| Formula | Case | Method | Remark | Result |
|---|---|---|---|---|
| gas-phase electron-impact dissociative ionization Pd(CO)<sub>4</sub> + e⁻ → CO⁺ + Pd(CO)<sub>3</sub> + 2e⁻ | - | B2GP-PLYP-D3(BJ)//ωB97X-D3(BJ) | not checked against measurements | minimum energy thermochemically required for the reaction at 0 K 14.57 eV |
| CH<sub>4</sub>(ads) → CH<sub>3</sub>(ads) + H(ads) on CoAl(110) with mixed Al/Co termination | - | rev-vdW-DF2 | this method missed its lab check | activation energy from the adsorbed reactant 0.59 eV; energy of the activated complex relative to the reactant in the gas phase 0.48 eV |
| 4H-carborundum | (P<sub>Si</sub> + H<sub>i</sub>) complex, at the h site of Si, total magnetic moment 1 μ_B for q = +1 and 0 μ_B for q = 0, metastable configuration for q = +1 | DD-r²SCAN | one charge is never the lowest (negative U) | configuration coordinate displacement ΔQ for the +1/0 transition 1.36 amu^½ Å; largest atomic displacement between the +1 and 0 charge states 0.29 Å |
| S–S pair (neutral atoms, isolated) | lowest state found, head-on (180° c.m. scattering), c.m. energies | scalar-relativistic ωB97M-V | not checked against measurements | closest-approach distance at 1000 eV 0.4287 Å; closest-approach distance at 3000 eV 0.2637 Å |